When a Zn atom (neighbours O at 1.90, 1.97 and 2.03 Å; H at 1.78 Å; nearest metal Zn at 3.01 Å; 1.78 Å from the defect) at an O vacancy holding two H (charge +2; as one H on metal and a hydroxyl; the missing O was bonded to 3 In and 1 Zn; nearest metals In at 1.8 Å, Zn at 2.0 Å, In at 2.4 Å, In at 2.6 Å and Ga at 3.5 Å) in non-crystalline InGaZnO4 is calculated with DFT (r2SCAN) (remark: not checked against measurements; a learned potential made the glass; includes a lasting rearrangement of the glass; without the cell's charged background, about 0.2 eV higher per unit of positive charge; with the core hole its sign may differ), the initial-state Zn 1s core-level shift (CLS) from the mean Zn binding energy in the defect-free film is 1.47 eV and the Zn 1s binding energy shift in the initial-state approximation, relative to the same atom without the defect is 1.01 eV.